| Crystal | Case | Method | Remark | Result |
|---|---|---|---|---|
| clean W(110) | reaction HfCp(NMe2)3 → C11H22HfN3* + H* (by C-H scission; HfCp(NMe2)3 = (cyclopentadienyl)tris(dimethylamido)hafnium) at a full inhibitor layer of benzenethiol (bound by PhSH → C6H5S* + ½ H2; 2.0 per nm²), less one molecule per cell,, surface cell area 1.48 nm², p = 10 Pa | transition-state theory on rev-vdW-DF2//r²SCAN+rVV10 | not checked against measurements; with estimated vibrations | E_a(from adsorbed state, 250 °C) in the Arrhenius rate law 0.50 eV; lg(k/s⁻¹) for the reaction starting from the adsorbed state, 250 °C 8.3; common logarithm of the rate coefficient for the reverse process (per second) at 250 °C 1.6; log10 of the probability of reaction per gas-surface collision at 250 °C 0.0 |
| amorphous SiO2 surface with an OH density of 4.1 nm⁻² | reaction O-H* + HfCl4 → O-HfCl3* + HCl at a full inhibitor layer of benzoic acid (bound by PhCOOH + OH* → C7H5O2* + H2O; 3.4 per nm²), less one molecule per cell,, surface cell area 1.45 nm², p = 10 Pa | transition-state theory on HSE06-D3(BJ)//r²SCAN+rVV10 | not checked against measurements; one patch of a glass that a learned potential made; the slab has a lower form; with estimated vibrations | E_a(from adsorbed state, 250 °C) in the Arrhenius rate law 1.15 eV; lg(k/s⁻¹) for the reaction starting from the adsorbed state, 250 °C 2.1; common logarithm of the rate coefficient for the reverse process (per second) at 250 °C 12.2; log10 of the probability of reaction per gas-surface collision at 250 °C -1.0 |
| clean TiN(100) surface | reaction Mo(cht)(CO)3 → Mo(cht)(CO)2* + CO* (and then CO leaves to the gas; Mo(cht)(CO)3 = tricarbonyl(cycloheptatriene)molybdenum) at a full inhibitor layer of bis(dimethylamino)dimethylsilane (bound by SiMe2(NMe2)2 → SiC4H12N* + C2H6N*; 1.1 per nm²), less one molecule per cell,, surface cell area 1.78 nm², p = 10 Pa | transition-state theory on optB88-vdW//r²SCAN+rVV10 | not checked against measurements; a spectator ligand has slipped on or left its metal; with estimated vibrations | E_a(from adsorbed state, 250 °C) in the Arrhenius rate law 0.51 eV; lg(k/s⁻¹) for the reaction starting from the adsorbed state, 250 °C 8.2; common logarithm of the rate coefficient for the reverse process (per second) at 250 °C 6.1; log10 of the probability of reaction per gas-surface collision at 250 °C 0.0 |
| amorphous HfO2 surface with 6.7 F atoms per nm² | reaction [C4H9S]* + MoCl5 → Cl* + [C4H9S]MoCl4 at a full inhibitor layer of butanethiol (bound by BuSH + F* → C4H9S* + HF; 4.2 per nm²), less one molecule per cell,, surface cell area 1.19 nm², p = 10 Pa | transition-state theory on optB88-vdW//r²SCAN+rVV10 | not checked against measurements; from a constrained structure, not a true saddle; one patch of a glass that a learned potential made; the slab has a lower form; the top may be a constrained point on the way into the layer; with estimated vibrations | E_a(from adsorbed state, 400 °C) in the Arrhenius rate law 0.62 eV; lg(k/s⁻¹) for the reaction starting from the adsorbed state, 400 °C 8.6; common logarithm of the rate coefficient for the reverse process (per second) at 400 °C 7.5; log10 of the probability of reaction per gas-surface collision at 400 °C -1.7 |
| clean Ru(0001) | reaction HfCp2Me2 → C12H15Hf* + H* (by C-H scission; HfCp2Me2 = bis(cyclopentadienyl)dimethylhafnium) at a full inhibitor layer of bis(dimethylamino)dimethylsilane (bound by SiMe2(NMe2)2 → SiC6H17N2* + ½ H2; 1.9 per nm²), less one molecule per cell,, surface cell area 1.57 nm², p = 10 Pa | transition-state theory on optB88-vdW//r²SCAN+rVV10 | not checked against measurements; with estimated vibrations | E_a(from adsorbed state, 250 °C) in the Arrhenius rate law 0.43 eV; lg(k/s⁻¹) for the reaction starting from the adsorbed state, 250 °C 8.9; common logarithm of the rate coefficient for the reverse process (per second) at 250 °C 4.7; log10 of the probability of reaction per gas-surface collision at 250 °C 0.0 |
| bare Cu(111) | reaction Ru(EtCp)2 → C14H17Ru* + H* (by C-H scission; Ru(EtCp)2 = bis(ethylcyclopentadienyl)ruthenium) at a full inhibitor layer of isopropanol (bound by iPrOH → C3H7O* + ½ H2; 3.4 per nm²), less one molecule per cell,, 1.48 nm² cell, gas at 10 Pa | transition-state theory on rev-vdW-DF2//r²SCAN+rVV10 | not checked against measurements; the inhibitors move aside, over an unknown barrier; with estimated vibrations | E_a(from adsorbed state, 250 °C) in the Arrhenius rate law 1.27 eV; lg(k/s⁻¹) for the reaction starting from the adsorbed state, 250 °C 1.6; common logarithm of the rate coefficient for the reverse process (per second) at 250 °C 7.5; log10 of the probability of reaction per gas-surface collision at 250 °C -9.7 |